Computed values

r2SCAN+rVV10 gives a (210) slab of Ca₂AlGeO₆ in Fm3̄m a work function of 5.22 eV. r2SCAN gives a (210) slab of Ti₂VW in F4̄3m a work function of 3.78 eV.